DFT results

With r2SCAN with HSE06's shift, we obtain for melt-quenched amorphous 37.3Ta2O5·21.4Lu2O3·41.3HfO2 (remark: a learned potential made the glass) a calculated Tauc gap of 4.89 eV and a refractive index at 633 nm of 2.071.
With r2SCAN with HSE06's shift, we obtain for melt-quenched amorphous Ga27Ge18Se55 (remark: a learned potential made the glass; this method failed a lab check: Tauc gap, between like materials) a calculated Tauc gap of 1.43 eV.